crystal, symmetry, system, functional, remark, result
ferroelectric orthorhombic hafnium oxide, -, "F_O-F_O, charge -1, spin 1/2, on the O site with 3 Hf at a mean 2.10 Å and the O site with 4 Hf at a mean 2.18 Å, about C1 symmetry, nucleus: Hf with 7 O at 2.03 to 2.27 Å, 5.87 Å from the atom with the most spin", r²SCAN on HSE06 geometries, this charge is never the stable one; the electron may be partly the host's own, Voronoi atomic spin population ρ 0.004 electrons
monoclinic zirconia, "P2_1/c, no. 14", "O_i-Nb_Zr, charge -2, spin 1/2, about C1 symmetry, nucleus: Zr with 8 O at 2.08 to 2.52 Å, 3.39 Å from the atom with the most spin", PBEsol on HSE06 geometries, -, Voronoi atomic spin population ρ 0.009 electrons
silicon (Si), -, "Ni_i-Sn_Si, charge +1, spin 1/2, about Cs symmetry, nucleus: Si with 1 Ni at 2.26 Å and 4 Si at 2.34 to 2.47 Å, 2.26 Å from the atom with the most spin", DD-PBE0 on HSE06 geometries, sensitive to the k-mesh, Voronoi atomic spin population ρ 0.054 electrons
zinc-blende silicon carbide, -, "V_Si-P_Si, 3C polytype, charge -1, spin 1, about Cs symmetry, nucleus: Si with 4 C at 1.82 to 1.92 Å, 1.82 Å from the atom with the most spin, mean of 2 alike", r²SCAN on HSE06 geometries, -, Voronoi atomic spin population ρ 0.007 electrons
cubic diamond (carbon), -, "C_i-Be_C, charge -1, spin 1/2, about C1 symmetry, nucleus: C with 4 C at 1.44 to 1.57 Å, 2.26 Å from the atom with the most spin", r²SCAN on HSE06 geometries, this charge is never the stable one, Voronoi atomic spin population ρ 0.045 electrons
HfSiO4, I41/amd, "P on Si's site next to Ti on Hf's site, charge 0, spin 1/2, about C2v symmetry, nucleus: Ti with 8 O at 2.08 to 2.63 Å, part of the defect and with the most spin", HSE06, -, Voronoi atomic spin population ρ 0.924 electrons; s-projected spin magnetization within the atom's PAW sphere 0.005 electrons; PAW-sphere p spin population of the atom 0.006 electrons; atomic d spin population ρ_d (PAW sphere) 0.898 electrons
hexagonal lanthanum oxide, "P-3m1, no. 164", "Ge_La center, charge 0, spin 1/2, about C3v symmetry, nucleus: La with 7 O at 2.38 to 2.76 Å, 5.22 Å from the atom with the most spin, mean of 3 alike", r²SCAN on HSE06 geometries, this charge is never the stable one, Voronoi atomic spin population ρ 0.001 electrons
HZO (HfZrO4), "Pc, no. 7", "Ta_Hf-Al_Hf, polar orthorhombic phase, Hf and Zr in alternate (001) planes, charge -1, spin 1/2, about C1 symmetry, nucleus: Hf with 7 O at 2.04 to 2.26 Å, 3.78 Å from the atom with the most spin", HSE06, -, Voronoi atomic spin population ρ 0.005 electrons; atomic d spin population ρ_d (PAW sphere) 0.004 electrons
indium phosphide (InP), -, "P_In-C_P, charge 0, spin 1/2, about Cs symmetry, nucleus: In with 4 P at 2.56 to 2.57 Å, 6.57 Å from the atom with the most spin", r²SCAN on HSE06 geometries, -, Voronoi atomic spin population ρ 0.009 electrons